At the r2SCAN+rVV10 level, Cd<sub>4</sub>SiSe<sub>6</sub> in Cc shows a principal EFG component V<sub>zz</sub> at the Si site of -0.71 ×10²¹ V/m² and an EFG asymmetry parameter η at the Si site of 0.67. At the r2SCAN level, MoPd<sub>6</sub>Ag in P4/mmm shows a reflectance at 450 nm of 67 %, a reflectance at 550 nm of 68 %, a reflectance at 633 nm of 70 % and a reflectance at 650 nm of 70 %. According to r2SCAN, HfTiMnIn in P4mm has an unsigned quadrupole coupling constant (QCC) of Ti of 12.3 MHz, a Ti NQR frequency ν<sub>NQR</sub> (highest line) of 2.65 MHz, a principal EFG component V<sub>zz</sub> at the Mn site of 2.52 ×10²¹ V/m², an EFG asymmetry parameter η at the Mn site of 0.00, an unsigned quadrupole coupling constant (QCC) of Mn of 20.1 MHz and a Mn NQR frequency ν<sub>NQR</sub> (highest line) of 6.03 MHz. At the r2SCAN level, ScNiRh in Imma shows a principal EFG component V<sub>zz</sub> at the Sc site of -0.62 ×10²¹ V/m², an EFG asymmetry parameter η at the Sc site of 0.95, an unsigned quadrupole coupling constant (QCC) of Sc of 3.28 MHz, a Sc NQR frequency ν<sub>NQR</sub> (highest line) of 0.635 MHz, a principal EFG component V<sub>zz</sub> at the Ni site of -2.27 ×10²¹ V/m² and an EFG asymmetry parameter η at the Ni site of 0.34. At the r2SCAN level, Ca<sub>5</sub>Al<sub>2</sub>Si<sub>3</sub>O<sub>14</sub> in C2/c shows an average Bader volume of Ca of 11.1 Å³, an average Bader volume of Al of 3.1 Å³, an average Bader volume of Si of 2.6 Å³ and an average Bader volume of O of 12.9 Å³. At the r2SCAN level, UVB<sub>4</sub> in Pbam shows a magnitude of the U spin magnetic moment with spin-orbit coupling of 1.24 μB. According to r2SCAN+U, Sr2FeO4 in I4/mmm has a mean Bader charge on strontium atoms of 1.59 e, a mean Bader charge on iron atoms of 1.94 e and a mean Bader charge on oxygen atoms of -1.28 e. According to r2SCAN, NbFeGe in P-62m has an atomic volume of 14.7 Å^3/atom. At the r2SCAN level, SrYAu2Ga2 in P-3m1 shows an atomic volume of 22.9 Å^3/atom. At the r2SCAN level, Mg3CuAl3Si2 in P-62m shows an unscreened intraband plasma energy of 4.44 eV, a lowest bare plasma energy over all polarisations of 4.35 eV, an energy of the lowest-lying plasmon of 15.33 eV, a plasmonic quality factor −ε<sub>1</sub>/ε<sub>2</sub> at 633 nm of 0.08, a solar absorptance α<sub>s</sub> (opaque) of 38 % and a T<sub>lum</sub> (film thickness 10 nm) of 11 %. At the r2SCAN level, Sc<sub>2</sub>Co<sub>2</sub>Ge in Immm shows an average Bader volume of Sc of 11.2 Å³, an average Bader volume of Co of 17.7 Å³ and an average Bader volume of Ge of 20.9 Å³. At the r2SCAN+U level, Fe<sub>6</sub>OF<sub>11</sub> in Cm shows a formation enthalpy of -2.44 eV atom⁻¹.